## gas-phase abstraction Hf(N(CH3)2)3Cp + H → Hf(CH3NCH2)(N(CH3)2)2Cp + H2
ωB97X-D3(BJ) results
doublet TS entropy relative to isolated reactants (T = 298 K, p = 1 bar): -97.9 J/(mol K)
ZPE contribution to ΔH‡ relative to the separated reactants on the doublet surface: -4.6 kJ mol⁻¹

## the gas-phase ligand exchange Si(CH2CH3)3(CH3) + Zn(C2H5)2 → Si(CH2CH3)4 + Zn(C2H5)(CH3)
ωB97X-D3(BJ) results
entropy of activation at 298 K and 1 bar (singlet pathway, from separated reactants): -224.6 J/(mol K)
ΔZPVE from the separated reactants to the singlet TS: 7.0 kJ mol⁻¹

## protonolysis reaction ReCl5 + HN(CH3)2 → Re(N(CH3)2)Cl4 + HCl in the gas phase
ωB97X-D3(BJ) results
activation entropy ΔS‡ at 298 K and 1 bar (triplet pathway, relative to isolated reactants): -167.9 J/(mol K)
change in zero-point energy on going from the free reactants to the triplet transition state: -9.7 kJ mol⁻¹

## the gas-phase protolysis W(NH2)Cl5 + NH3 → W(NH2)2Cl4 + HCl
ωB97X-D3(BJ) results
entropy of activation at 298 K and 1 bar (singlet pathway, from separated reactants): -161.9 J/(mol K)
ΔZPVE from the separated reactants to the singlet TS: -0.7 kJ mol⁻¹

## the gas-phase protolysis WHCp2(OH) + H2O → WCp2(OH)2 + H2
ωB97X-D3(BJ) results
entropy of activation at 298 K and 1 bar (singlet pathway, from separated reactants): -134.0 J/(mol K)
ΔZPVE from the separated reactants to the singlet TS: -5.8 kJ mol⁻¹

## gas-phase ligand exchange MoHCp(CO)3 + AlCl3 → MoCpCl(CO)3 + AlHCl2
ωB97X-D3(BJ) results
entropy of activation at 298 K and 1 bar (singlet pathway, from separated reactants): -166.7 J/(mol K)
ΔZPVE from the separated reactants to the singlet TS: 0.4 kJ mol⁻¹

## gas-phase reaction SiI3OCH3 + HI → SiI4 + CH3OH
ωB97X-D3(BJ) results
entropy of activation at 298 K and 1 bar (singlet pathway, from separated reactants): -162.1 J/(mol K)
ΔZPVE from the separated reactants to the singlet TS: 12.8 kJ mol⁻¹

## gas-phase abstraction Ru(Me-amd)2(CO)2 + OH → Ru(CH3NC(CH2)NCH3)(Me-amd)(CO)2 + H2O, Me-amd: N,N'-dimethylacetamidinate
ωB97X-D3(BJ) results
doublet TS entropy relative to isolated reactants (T = 298 K, p = 1 bar): -144.3 J/(mol K)
ZPE contribution to ΔH‡ relative to the separated reactants on the doublet surface: -4.7 kJ mol⁻¹

## the gas-phase reaction Al(CH3CH(CH3)O)(CH3)2 + SiF(OSiH3)3 → Al(CH3CH(CH3)O)(CH3)F + Si(CH3)(OSiH3)3, second reactant: a molecular model of a fluoride; surface modeled: silica
ωB97X-D3(BJ) results
entropy of activation at 298 K and 1 bar (singlet pathway, from separated reactants): -252.6 J/(mol K)
ΔZPVE from the separated reactants to the singlet TS: 9.2 kJ mol⁻¹

## the gas-phase protolysis SiH2IOCH3 + CH3OH → SiH2(OCH3)2 + HI
ωB97X-D3(BJ) results
entropy of activation at 298 K and 1 bar (singlet pathway, from separated reactants): -175.8 J/(mol K)
ΔZPVE from the separated reactants to the singlet TS: 7.2 kJ mol⁻¹

## gas-phase reaction WF3I3 + HI → WF2I4 + HF
ωB97X-D3(BJ) results
entropy of activation at 298 K and 1 bar (singlet pathway, from separated reactants): -161.8 J/(mol K)
ΔZPVE from the separated reactants to the singlet TS: 0.5 kJ mol⁻¹

## the gas-phase ligand exchange MoI4 + SiH(CH3)3 → MoHI3 + SiI(CH3)3
ωB97X-D3(BJ) results
activation entropy ΔS‡ at 298 K and 1 bar (triplet pathway, relative to isolated reactants): -168.9 J/(mol K)
change in zero-point energy on going from the free reactants to the triplet transition state: 3.4 kJ mol⁻¹